Calculated properties

Formula	Symmetry	System	Method	Result	measured
Ga2Ni3Mg4O10	P-1	-	HSE06	volume per atom 9.6 Å³/atom	-
CuNi2Nb	I4/mmm	(100) facet, no spin	r2SCAN	E_vac − EF 4.50 eV	-
MgLiSiS	R-3m	-	HSE06	calculated direct gap Eg^dir 1.50 eV	-
MgLi6Na6O7	R-3	-	r2SCAN+rVV10	modulus of elasticity in shear 13 GPa; Young modulus 36 GPa	-
YSnS2I	Pnma	-	r2SCAN+rVV10	volume per atom 29.5 Å³/atom	-
Ra2P2S6	C2/m	no spin	r2SCAN+rVV10	crystal density 4.68 g/cm3; crystal binding energy relative to isolated atoms 4.24 eV per atom	-
GeSiSe3	C2/m	-	r2SCAN+D4	volume per atom 25.5 Å³/atom	-
CuPdFe2	P4mm	-	r2SCAN	E_f -0.02 eV per atom	-
Sc2SeS2	Immm	Mg on Sc's site	the study of a defect (r2SCAN, against HSE06's band edges, with one trapped carrier's self-interaction removed)	formation energy of the dopant with the Fermi level at midgap 0.51 eV	-
VBiBa2O6	Cmc2_1	-	r2SCAN	E_f -2.64 eV per atom	-
TiSeS	Pnma	-	r2SCAN+rVV10	E_f -1.41 eV per atom	-
ordered Cs0.5K0.5C4	P-3m1	(0001) facet	r2SCAN+rVV10	E_vac − EF 2.35 eV	-
Bi2HgNb5Ta10	P4/mmm	-	r2SCAN	E_f 0.00 eV per atom	-
AlNiO2	C2/m	(10-1) facet	r2SCAN	Ead (intact H2O, r2SCAN) -0.79 eV	-
PdAl3	Cmcm	(131) surface	PBEsol	surface energy γ 1.23 J/m2	-
SiC	Pm-3n	-	r2SCAN+rVV10	bulk modulus B 180 GPa	SiC (phase not stated): bulk modulus 213.1 GPa (ceramic, hot-pressed, sample density 3.177 g/cm3, ultrasonic)